First-principles data

Formula; System; Functional; Remark; log10[uptake rate on Ru(0001) / uptake rate on SiO2] at 250 °C; log10[uptake rate on Ru(0001) / uptake rate on SiO2] at 400 °C; log10[uptake rate on Ru(0001) / uptake rate on SiO2] at 550 °C
pristine Ru(0001) compared to a-SiO2 with a surface OH density of 4.1 per nm²; "initial uptake of MoCl5 after the inhibitor butanal (100 Pa; a layer with a one-molecule gap in each cell wherever it stays), precursor at 10 Pa"; transition-state theory on rev-vdW-DF2//r2SCAN+rVV10 (no better than guessing on published processes); "this method missed its lab check on sticking probabilities; first steps on ideal surfaces, not a film's selectivity; one patch of a glass that a learned potential made; the slab has a lower form; this approach missed its lab check on selectivity; uptake on Ru(0001) may be too high; uptake on SiO2 may be too low"; 2.0; 2.5; 2.8